Relaxed structures from a DFT study of La on Hf's site near the interface of amorphous HfO2 on amorphous InGaZn4O7

They can include metastable forms and reference structures, such as a clean host or a free molecule. Learned potentials proposed many of the starting structures, and made any amorphous part.

A periodic cell (Ga11Hf39In11LaO157Zn44, charge +3), relaxed in r2SCAN:
263
Lattice="11 0 0 0 11 0 0 0 26.5684" pbc="T T T"
O 4.383 8.639 0.173
O 10.936 7.13 0.571
O 2.945 6.492 0.69
In 1.426 2.53 0.874
O 9.697 9.501 0.879
O 6.738 8.954 0.963
Zn 7.336 7.11 1.145
Zn 0.139 10.787 1.063
O 6.177 5.553 1.339
O 1.87 9.979 1.425
Zn 5.926 1.798 1.451
O 1.28 4.489 1.5
Zn 2.855 8.368 1.506
O 5.188 10.991 1.523
In 7.981 10.495 1.632
O 10.834 1.566 2.033
Zn 4.413 6.009 1.996
Zn 3.325 0.073 2.12
Zn 10.148 7.928 2.196
O 7.776 1.443 2.325
O 2.622 1.857 2.471
O 5.381 3.267 2.552
Zn 5.511 9.137 2.567
O 8.878 4.125 2.682
Zn 6.918 4.371 2.724
Ga 9.281 2.358 2.796
O 8.405 7.258 2.796
O 4.23 7.783 2.901
Zn 1.463 5.175 3.246
O 3.454 5.398 3.622
O 0.101 6.506 3.642
O 7.044 9.948 3.591
Zn 0.978 1.837 3.717
In 3.72 3.209 3.747
O 10.255 9.168 3.902
O 4.008 10.548 3.956
In 9.049 5.715 4.127
Zn 5.788 0.248 4.37
O 1.709 3.517 4.444
O 9.951 1.869 4.522
Zn 8.216 8.736 4.541
O 7.085 4.867 4.627
Ga 3.607 7.011 4.648
O 2.193 8.343 4.553
Zn 10.165 10.935 4.718
Ga 0.408 7.952 4.753
O 5.034 2.06 5.005
O 1.282 0.287 5.059
Ga 2.754 10.023 5.134
Zn 6.387 3.334 5.491
O 8.25 7.177 5.674
O 5.068 7.364 5.713
Zn 1.049 4.685 5.925
O 10.049 4.957 5.858
Zn 9.573 3.062 6.116
Zn 6.526 6.119 6.119
O 8.876 10.339 6.059
O 2.404 6.092 6.242
O 6.01 10.845 6.358
Ga 1.19 1.351 6.611
O 0.087 7.907 6.554
O 7.774 2.407 6.716
Zn 5.38 8.978 6.728
Zn 4.686 1.302 6.755
O 3.328 9.488 6.842
Ga 7.699 0.487 6.899
O 0.47 2.994 6.915
O 5.358 4.499 6.866
O 2.862 1.126 7.35
In 9.47 6.554 7.33
Zn 10.221 9.551 7.336
Zn 3.711 5.283 7.487
Zn 1.996 7.65 7.526
O 0.073 0.305 7.647
O 7.617 5.519 7.956
O 6.366 8.333 8.334
In 6.593 3.641 8.421
Ga 2.689 10.457 8.41
O 5.222 2.021 8.499
O 7.704 0.269 8.708
Zn 0.63 3.858 8.719
O 10.676 5.542 8.728
O 9.408 8.376 8.71
O 3.493 6.894 8.828
O 1.457 9.1 8.758
O 2.599 4.146 8.874
Zn 3.311 2.361 9.199
Ga 0.237 0.893 9.398
Zn 4.647 8.349 9.413
Zn 5.787 0.537 9.592
In 6.747 6.443 9.61
O 4.217 10.249 9.555
O 2.051 0.774 9.764
O 10.629 2.554 9.769
In 7.733 9.348 9.753
O 5.343 4.882 10.019
In 10.951 8.906 10.246
O 10.08 10.856 10.332
Zn 8.342 1.363 10.379
O 7.386 3.104 10.397
In 3.282 5.515 10.436
Ga 10.298 5.884 10.472
O 6.042 7.98 10.844
O 8.44 6.088 10.882
O 4.065 2.08 11.043
O 0.578 7.083 11.017
O 6.963 10.993 11.062
Zn 5.591 3.336 11.34
O 8.942 8.845 11.461
In 3.328 10.975 11.451
Zn 8.443 4.233 11.649
Zn 10.825 2.556 11.726
O 10.448 4.489 11.695
O 1.527 9.764 11.716
O 2.334 4.522 12.06
O 3.683 6.889 12.12
Zn 2.018 7.944 12.222
Zn 9.403 10.607 12.204
O 9.117 1.587 12.307
Zn 2.787 2.597 12.479
Zn 8.248 7.389 12.498
Ga 5.154 7.95 12.54
O 4.78 9.775 12.523
O 1.09 1.616 12.786
Zn 6.46 10.796 12.905
Zn 0.654 5.297 13.04
O 5.215 3.991 13.148
O 3.763 0.918 13.446
O 6.51 7.037 13.424
Zn 1.104 10.677 13.469
O 8.201 4.106 13.584
Zn 3.55 5.072 13.56
O 6.605 1.601 13.797
O 1.262 7.014 13.764
Ga 8.329 2.277 13.874
O 9.387 6.727 13.915
O 10.181 9.951 13.859
Zn 6.513 5.103 13.98
O 2.448 9.37 14.117
Zn 10.669 8.084 14.28
O 7.165 9.601 14.299
O 3.049 3.161 14.377
Zn 4.161 10.252 14.517
O 10.904 4.395 14.605
Hf 4.885 2.279 14.7
O 4.565 8.266 14.742
O 9.416 1.55 15.219
La 0.959 2.465 15.208
O 1.277 0.2 15.311
Hf 9.279 5.289 15.333
O 3.182 5.816 15.319
Hf 2.537 7.727 15.296
Hf 8.759 10.36 15.37
Hf 6.542 7.875 15.516
O 7.239 5.917 15.645
O 4.754 0.632 15.954
O 5.185 3.784 16.041
O 0.636 8.143 16.107
O 8.483 8.395 16.125
O 8.222 3.779 16.273
O 7.499 0.538 16.481
O 10.161 10.114 16.764
O 5.312 6.557 17.019
O 2.907 8.884 17.024
O 5.908 9.099 17.042
Hf 1.271 10.216 17.032
O 1.995 3.516 17.06
Hf 3.494 4.803 17.067
O 9.818 6.085 17.131
Hf 8.68 2.065 17.266
Hf 6.626 4.745 17.399
Hf 10.053 8.061 17.474
Hf 5.822 0.072 17.637
O 1.763 0.915 17.875
O 10.293 3.608 18.077
Hf 4.436 7.957 18.165
O 2.954 6.314 18.342
O 10.104 1.147 18.404
O 7.216 2.904 18.353
O 4.876 4.304 18.525
Hf 0.886 2.499 18.667
O 0.297 9.389 18.721
O 7.681 5.873 18.779
O 8.736 8.668 18.939
O 4.634 9.93 18.919
O 7.486 0.32 18.954
O 5.07 1.523 19.214
Hf 9.565 5.168 19.235
O 0.244 6.844 19.376
O 2.256 3.823 19.552
Hf 9.335 10.621 19.581
O 5.585 7.467 19.816
Hf 4.182 3.27 20.114
Hf 1.817 5.722 20.168
Hf 7.17 1.998 20.29
Hf 7.623 7.683 20.297
O 8.627 3.636 20.383
Hf 1.035 8.797 20.464
O 2.336 10.378 20.515
O 0.566 2.003 20.611
Hf 4.325 10.986 20.557
O 2.703 7.625 20.702
O 10.893 4.697 20.806
O 8.912 1.114 20.89
O 8.928 6.41 21.013
O 10.832 10.368 21.099
O 3.323 1.68 21.212
O 5.894 3.408 21.154
O 3.657 5.154 21.248
O 8.301 9.528 21.296
O 6.144 0.529 21.424
Hf 9.932 2.739 21.635
Hf 4.663 7.338 21.669
Hf 1.564 0.736 21.876
O 4.679 9.447 21.874
O 10.932 7.994 22.111
O 6.672 7.981 22.166
O 1.394 5.946 22.348
Hf 10.208 5.916 22.518
O 7.904 2.559 22.742
O 5.804 5.883 22.682
Hf 6.562 10.032 22.69
Hf 9.852 9.867 22.876
O 10.825 1.16 23.017
O 1.764 3.295 23.017
Hf 6.527 4.057 22.994
O 1.653 9.735 23.004
Hf 2.984 4.744 23.178
O 10.321 3.941 23.256
O 3.576 7.246 23.39
O 8.29 5.45 23.549
Hf 1.544 7.727 23.487
O 8.251 10.874 23.588
O 4.627 3.507 23.667
O 2.365 1.013 23.813
O 8.824 8.245 23.791
Hf 7.086 7.093 24.118
O 5.719 0.631 24.255
Hf 0.559 2.493 24.514
O 10.965 6.73 24.508
O 6.034 8.898 24.515
Hf 7.728 1.463 24.698
O 10.782 9.665 24.746
Hf 4.041 1.897 24.858
Zn 9.121 4.109 24.908
O 2.459 5.681 24.906
O 7.161 3.549 25.026
Hf 1.831 10.444 25.032
O 9.515 2.149 25.162
O 5.591 6.119 25.29
O 2.165 8.431 25.293
Hf 3.9 7.171 25.515
O 2.417 2.908 25.643
Hf 9.84 8.104 25.667
O 3.661 0.052 25.788
O 10.987 4.103 25.776
O 8.15 7.045 25.946
O 0.788 0.897 26.054
Hf 5.544 10.188 26.074
O 7.297 0.345 26.34
Zn 5.91 4.431 26.297
O 5.171 2.618 26.395
Hf 1.082 5.656 26.441

A periodic cell (Ga11Hf39In11LaO157Zn44, net moment 1 μB), relaxed in r2SCAN:
263
Lattice="11 0 0 0 11 0 0 0 26.5684" pbc="T T T"
O 4.373 8.634 0.185
O 10.946 7.122 0.564
O 2.946 6.487 0.692
In 1.453 2.507 0.871
O 6.772 8.965 0.912
O 9.711 9.498 0.858
Zn 7.342 7.105 1.124
Zn 0.161 10.772 1.068
O 6.178 5.548 1.332
Zn 5.908 1.792 1.44
O 1.294 4.471 1.499
Zn 2.852 8.361 1.509
O 1.852 9.955 1.534
O 5.173 10.981 1.537
In 7.989 10.502 1.599
O 10.853 1.56 2.035
Zn 4.429 6.007 1.987
Zn 3.327 0.056 2.16
Zn 10.161 7.929 2.182
O 7.798 1.432 2.331
O 2.627 1.852 2.485
Zn 5.54 9.125 2.512
O 5.398 3.246 2.577
O 8.906 4.117 2.672
Zn 6.931 4.359 2.702
Ga 9.299 2.353 2.788
O 8.426 7.253 2.784
O 4.25 7.786 2.899
Zn 1.479 5.167 3.243
O 3.459 5.403 3.621
O 0.119 6.499 3.64
O 7.056 9.942 3.575
Zn 0.99 1.831 3.724
In 3.742 3.204 3.745
O 10.27 9.171 3.891
O 4.006 10.568 4.001
In 9.052 5.707 4.117
Zn 5.804 0.239 4.358
O 9.967 1.869 4.522
O 1.728 3.512 4.45
Zn 8.221 8.7 4.484
O 7.105 4.867 4.625
Ga 3.627 7.024 4.623
O 2.202 8.341 4.568
Ga 0.413 7.95 4.745
Zn 10.159 10.931 4.717
O 5.044 2.048 5.02
O 1.277 0.279 5.08
Ga 2.754 10.021 5.157
Zn 6.381 3.346 5.468
O 8.283 7.185 5.665
O 5.067 7.358 5.716
Zn 1.059 4.683 5.922
O 10.062 4.951 5.851
Zn 9.576 3.062 6.11
Zn 6.541 6.125 6.098
O 8.9 10.354 6.08
O 2.404 6.084 6.251
O 6.031 10.834 6.354
O 0.096 7.907 6.545
Ga 1.19 1.346 6.627
O 7.784 2.403 6.721
Zn 5.393 8.978 6.714
Zn 4.695 1.281 6.756
Ga 7.71 0.483 6.915
O 0.478 2.995 6.916
O 5.355 4.479 6.867
O 3.339 9.48 6.86
In 9.48 6.559 7.315
Zn 10.246 9.55 7.343
O 2.866 1.114 7.359
Zn 3.723 5.282 7.478
Zn 2.009 7.652 7.517
O 0.06 0.325 7.668
O 7.638 5.501 7.945
O 6.371 8.324 8.314
In 6.596 3.626 8.4
Ga 2.692 10.451 8.433
O 5.245 1.997 8.489
O 7.705 0.261 8.728
Zn 0.639 3.859 8.716
O 10.675 5.536 8.724
O 9.415 8.374 8.709
O 1.43 9.111 8.724
O 3.495 6.889 8.832
O 2.605 4.136 8.869
Zn 3.329 2.352 9.197
Ga 0.244 0.9 9.42
Zn 4.656 8.344 9.405
Zn 5.774 0.547 9.641
In 6.761 6.422 9.586
O 4.221 10.24 9.563
In 7.724 9.331 9.747
O 2.055 0.77 9.778
O 10.634 2.565 9.775
O 5.351 4.872 10.004
In 10.961 8.916 10.254
Zn 8.337 1.366 10.382
O 7.394 3.106 10.39
In 3.292 5.494 10.435
O 10.089 10.861 10.357
Ga 10.296 5.879 10.468
O 6.071 7.957 10.812
O 8.441 6.078 10.877
O 4.098 2.074 11.011
O 0.566 7.08 11.011
O 6.97 10.986 11.099
Zn 5.592 3.334 11.337
O 8.933 8.825 11.447
In 3.343 10.97 11.495
Zn 10.825 2.583 11.736
Zn 8.437 4.229 11.657
O 10.441 4.504 11.712
O 1.568 9.716 11.681
O 2.317 4.533 12.055
O 3.698 6.869 12.09
Zn 2.034 7.912 12.178
Zn 9.286 10.602 12.191
O 9.117 1.603 12.31
Zn 2.785 2.603 12.458
Zn 8.267 7.37 12.509
Ga 5.175 7.918 12.498
O 4.744 9.698 12.503
O 1.096 1.63 12.768
Zn 6.347 10.819 12.934
O 5.216 3.995 13.139
Zn 0.649 5.315 13.07
O 3.904 0.922 13.405
O 6.518 7.028 13.412
Zn 0.966 10.719 13.351
O 8.21 4.116 13.592
Zn 3.519 5.033 13.586
O 6.631 1.609 13.833
O 1.306 7.05 13.759
O 10.135 9.958 13.831
Ga 8.343 2.286 13.89
O 9.433 6.725 13.917
Zn 6.502 5.09 14.008
O 2.361 9.47 14.206
Zn 10.701 8.108 14.289
O 7.127 9.612 14.303
O 3.038 3.175 14.408
O 10.925 4.373 14.636
Zn 4.147 10.28 14.564
Hf 4.862 2.273 14.684
O 4.541 8.249 14.786
O 9.431 1.549 15.227
La 1.01 2.429 15.218
O 1.398 0.105 15.266
Hf 9.297 5.287 15.336
O 3.164 5.825 15.335
Hf 2.558 7.73 15.324
Hf 8.732 10.36 15.361
Hf 6.493 7.875 15.51
O 7.25 5.931 15.642
O 4.742 0.706 16.033
O 5.196 3.827 16.025
O 0.642 8.123 16.125
O 8.466 8.41 16.117
O 8.222 3.782 16.271
O 7.505 0.533 16.5
O 10.191 10.12 16.701
O 5.325 6.564 17.033
O 5.899 9.109 17.048
Hf 1.272 10.201 17.045
O 1.964 3.545 17.067
Hf 3.489 4.791 17.058
O 9.818 6.104 17.136
O 2.9 8.879 17.066
Hf 8.674 2.07 17.278
Hf 6.618 4.741 17.391
Hf 10.022 8.088 17.451
Hf 5.819 0.088 17.656
O 1.704 0.951 17.805
O 10.277 3.621 18.076
Hf 4.444 7.951 18.183
O 2.965 6.306 18.343
O 10.085 1.153 18.408
O 7.211 2.907 18.364
O 4.868 4.293 18.523
Hf 0.864 2.518 18.663
O 0.259 9.413 18.722
O 7.672 5.868 18.772
O 8.711 8.688 18.922
O 4.639 9.93 18.932
O 7.479 0.336 18.978
O 5.061 1.524 19.228
Hf 9.547 5.178 19.237
O 0.272 6.879 19.401
O 2.252 3.818 19.557
Hf 9.33 10.635 19.595
O 5.588 7.473 19.83
Hf 4.181 3.272 20.121
Hf 1.821 5.721 20.176
Hf 7.172 2.004 20.332
Hf 7.621 7.715 20.314
O 8.632 3.643 20.381
Hf 1.02 8.782 20.459
O 2.324 10.382 20.481
O 0.56 2.004 20.604
Hf 4.317 10.985 20.566
O 2.709 7.632 20.69
O 10.892 4.704 20.795
O 8.918 1.11 20.908
O 8.941 6.436 20.98
O 10.834 10.366 21.102
O 3.314 1.677 21.213
O 5.887 3.429 21.156
O 3.647 5.155 21.248
O 8.309 9.526 21.291
O 6.131 0.529 21.436
Hf 9.931 2.742 21.642
Hf 4.657 7.344 21.685
Hf 1.556 0.728 21.866
O 4.659 9.456 21.887
O 10.916 8 22.115
O 6.662 8.003 22.177
O 1.391 5.956 22.346
Hf 10.191 5.907 22.514
O 7.872 2.56 22.703
O 5.764 5.894 22.693
Hf 6.522 10.056 22.742
Hf 9.824 9.887 22.873
O 10.822 1.155 23.001
O 1.757 3.304 23.011
Hf 6.543 4.079 23.017
O 1.683 9.724 22.978
Hf 2.98 4.731 23.182
O 10.297 3.947 23.254
O 3.559 7.272 23.394
O 8.272 5.494 23.475
Hf 1.525 7.73 23.49
O 8.231 10.896 23.582
O 4.625 3.502 23.666
O 2.345 1.014 23.801
O 8.794 8.285 23.811
Hf 7.079 7.085 24.117
O 5.7 0.594 24.244
Hf 0.542 2.49 24.51
O 10.944 6.723 24.499
O 6 8.884 24.53
Hf 7.746 1.515 24.699
O 10.792 9.65 24.714
Hf 4.046 1.898 24.872
O 2.453 5.687 24.903
O 7.178 3.586 25.008
Zn 9.133 4.151 24.952
Hf 1.832 10.446 25.004
O 9.532 2.097 25.142
O 5.578 6.121 25.29
O 2.147 8.431 25.3
Hf 3.9 7.184 25.513
O 2.391 2.911 25.626
Hf 9.834 8.098 25.658
O 3.644 0.035 25.786
O 10.976 4.106 25.783
O 8.182 6.987 25.924
O 0.805 0.872 26.065
Hf 5.539 10.189 26.092
O 7.271 0.392 26.34
Zn 5.893 4.403 26.296
O 5.113 2.596 26.388
Hf 1.088 5.643 26.443

A periodic cell (Ga11Hf39In11LaO157Zn44, charge +1), relaxed in r2SCAN:
263
Lattice="11 0 0 0 11 0 0 0 26.5684" pbc="T T T"
O 4.383 8.633 0.187
O 10.958 7.121 0.552
O 2.951 6.491 0.699
O 9.728 9.498 0.85
In 1.472 2.496 0.868
O 6.783 8.968 0.916
Zn 7.347 7.106 1.112
Zn 0.181 10.767 1.064
O 6.187 5.545 1.329
Zn 5.917 1.794 1.441
O 1.303 4.461 1.498
Zn 2.86 8.36 1.507
O 5.18 10.982 1.542
O 1.86 9.95 1.569
In 8.005 10.506 1.585
O 10.868 1.554 2.034
Zn 4.438 6.004 1.981
Zn 3.34 0.05 2.177
Zn 10.176 7.926 2.167
O 7.81 1.432 2.321
O 2.637 1.846 2.492
Zn 5.55 9.13 2.507
O 5.42 3.233 2.605
O 8.919 4.117 2.659
Zn 6.946 4.359 2.693
Ga 9.312 2.352 2.771
O 8.439 7.247 2.776
O 4.266 7.784 2.897
Zn 1.487 5.159 3.24
O 3.465 5.398 3.618
O 0.128 6.494 3.64
O 7.067 9.946 3.577
Zn 0.997 1.822 3.728
In 3.746 3.197 3.747
O 10.272 9.163 3.894
O 4.017 10.558 4.023
In 9.072 5.694 4.104
Zn 5.815 0.236 4.366
Zn 8.219 8.659 4.422
O 9.966 1.866 4.512
O 1.733 3.503 4.455
O 7.125 4.857 4.626
Ga 3.639 7.024 4.603
O 2.211 8.332 4.57
Ga 0.422 7.945 4.744
Zn 10.144 10.929 4.691
O 5.04 2.032 5.036
O 1.278 0.272 5.098
Ga 2.75 10.013 5.163
Zn 6.372 3.341 5.441
O 8.302 7.182 5.65
O 5.066 7.344 5.715
Zn 1.065 4.661 5.923
O 10.072 4.938 5.85
Zn 9.569 3.051 6.092
Zn 6.553 6.122 6.08
O 8.92 10.393 6.099
O 2.389 6.069 6.263
O 6.039 10.832 6.379
O 0.119 7.914 6.552
Ga 1.192 1.318 6.65
O 7.78 2.402 6.736
Zn 5.386 8.98 6.675
Zn 4.692 1.271 6.771
Ga 7.713 0.491 6.931
O 0.46 2.96 6.92
O 5.345 4.46 6.858
O 3.32 9.472 6.877
In 9.495 6.545 7.292
Zn 10.235 9.544 7.312
O 2.869 1.112 7.4
Zn 3.719 5.271 7.458
Zn 2.011 7.647 7.524
O 0.13 0.257 7.73
O 7.644 5.488 7.913
O 6.362 8.308 8.268
In 6.596 3.609 8.371
O 5.261 1.971 8.516
Ga 2.699 10.439 8.462
Zn 0.601 3.831 8.706
O 10.677 5.532 8.727
O 9.426 8.368 8.685
O 7.754 0.258 8.761
O 3.505 6.862 8.824
O 1.5 9.056 8.836
O 2.571 4.101 8.884
Zn 3.344 2.334 9.198
Zn 4.639 8.346 9.357
Ga 0.267 0.873 9.467
In 6.741 6.386 9.542
O 4.254 10.251 9.573
Zn 5.821 0.533 9.666
O 10.545 2.519 9.75
In 7.7 9.28 9.677
O 2.073 0.758 9.832
O 5.333 4.853 9.983
Zn 8.425 1.46 10.309
In 10.928 8.889 10.257
O 7.384 3.126 10.371
In 3.283 5.46 10.415
Ga 10.268 5.883 10.458
O 10.2 10.843 10.513
O 6.077 7.935 10.749
O 8.408 6.06 10.857
O 4.092 2.097 11.043
O 0.521 7.081 11.07
O 7.027 10.992 11.161
Zn 5.6 3.356 11.337
O 8.875 8.768 11.375
In 3.347 10.979 11.53
Zn 10.806 2.652 11.713
Zn 8.417 4.231 11.662
O 10.426 4.539 11.718
O 1.626 9.708 11.825
O 2.27 4.589 12.078
O 3.726 6.816 12.072
Zn 2.101 7.875 12.1
Zn 8.906 10.599 12.097
O 9.115 1.679 12.282
Zn 2.779 2.667 12.408
Ga 5.191 7.899 12.399
Zn 8.25 7.332 12.491
O 4.682 9.629 12.453
O 1.096 1.687 12.71
Zn 6.17 10.923 12.933
Zn 0.551 10.842 12.966
O 5.226 4.043 13.134
Zn 0.609 5.429 13.085
O 4.093 0.856 13.427
O 6.478 7.081 13.437
O 8.223 4.172 13.604
Zn 3.515 5.047 13.592
O 9.896 10.006 13.71
O 1.348 7.253 13.77
O 6.678 1.67 13.866
Ga 8.385 2.338 13.884
O 9.479 6.739 13.874
Zn 6.5 5.115 14.046
Zn 10.649 8.218 14.232
O 3.063 3.121 14.345
O 6.908 9.707 14.366
O 10.969 4.405 14.649
Hf 4.915 2.328 14.706
Zn 4.325 10.327 14.698
O 4.37 8.335 14.848
O 1.181 10.799 14.89
O 2.372 9.971 15.074
O 9.453 1.573 15.218
La 1.04 2.41 15.184
Hf 9.313 5.307 15.325
Hf 8.605 10.41 15.325
O 3.099 5.805 15.364
Hf 2.522 7.69 15.418
Hf 6.404 7.891 15.53
O 7.258 5.974 15.651
O 5.209 3.896 16.009
O 4.763 0.825 16.105
O 0.549 8.152 16.07
O 8.373 8.446 16.06
O 8.243 3.814 16.275
O 7.483 0.598 16.513
O 10.114 10.147 16.621
Hf 1.196 10.134 16.932
O 1.967 3.548 17.008
O 5.29 6.599 17.015
O 5.835 9.15 17.043
Hf 3.493 4.783 17.11
O 9.81 6.142 17.12
Hf 8.686 2.095 17.282
O 2.767 8.718 17.272
O 1.551 1.004 17.411
Hf 6.638 4.762 17.408
Hf 9.914 8.13 17.395
Hf 5.819 0.137 17.71
O 10.319 3.646 18.069
Hf 4.426 7.966 18.231
O 10.083 1.165 18.408
O 7.23 2.931 18.37
O 2.979 6.255 18.395
O 4.905 4.285 18.528
Hf 0.868 2.499 18.587
O 0.225 9.432 18.648
O 7.691 5.891 18.772
O 8.672 8.708 18.901
O 7.485 0.36 18.991
O 4.654 9.941 18.958
O 5.056 1.529 19.235
Hf 9.572 5.199 19.25
O 0.302 6.887 19.426
O 2.278 3.796 19.493
Hf 9.334 10.646 19.597
O 5.604 7.463 19.847
Hf 4.189 3.275 20.139
Hf 1.839 5.698 20.186
Hf 7.63 7.72 20.329
Hf 7.199 2.024 20.363
O 8.667 3.655 20.37
Hf 1.027 8.765 20.389
O 2.328 10.396 20.428
O 0.596 1.99 20.545
Hf 4.326 10.987 20.592
O 2.725 7.635 20.688
O 10.925 4.698 20.787
O 8.948 1.121 20.91
O 8.965 6.441 20.977
O 10.853 10.351 21.067
O 3.331 1.681 21.227
O 5.904 3.445 21.157
O 3.646 5.128 21.25
O 8.331 9.528 21.278
O 6.15 0.534 21.438
Hf 9.988 2.753 21.616
Hf 4.67 7.355 21.698
Hf 1.567 0.719 21.848
O 4.661 9.462 21.908
O 10.946 8.012 22.085
O 6.674 8.02 22.183
O 1.405 5.958 22.352
Hf 10.209 5.917 22.527
O 7.873 2.564 22.68
O 5.781 5.903 22.684
Hf 9.843 9.879 22.848
Hf 6.532 10.069 22.758
O 10.841 1.167 22.967
O 1.757 3.308 22.995
Hf 6.556 4.086 23.022
O 1.708 9.745 22.96
O 10.306 3.952 23.239
Hf 2.985 4.728 23.193
O 3.568 7.26 23.396
O 8.284 5.496 23.48
Hf 1.543 7.749 23.465
O 8.252 10.892 23.574
O 4.636 3.505 23.667
O 2.354 1.027 23.794
O 8.822 8.274 23.788
Hf 7.094 7.092 24.117
O 5.714 0.593 24.238
Hf 0.557 2.488 24.501
O 10.965 6.733 24.48
O 6.019 8.89 24.536
Hf 7.764 1.513 24.688
O 10.812 9.653 24.691
Hf 4.059 1.901 24.873
Zn 9.147 4.146 24.944
O 2.473 5.675 24.919
O 7.193 3.579 25.006
Hf 1.849 10.453 24.989
O 9.552 2.091 25.123
O 5.592 6.124 25.286
O 2.164 8.438 25.282
Hf 3.906 7.181 25.516
O 2.401 2.913 25.619
Hf 9.856 8.104 25.644
O 3.656 0.038 25.781
O 10.986 4.107 25.769
O 8.197 7.007 25.919
O 0.821 0.868 26.061
Hf 5.548 10.19 26.095
O 7.282 0.394 26.331
Zn 5.904 4.404 26.287
O 5.119 2.601 26.395
Hf 1.1 5.634 26.445
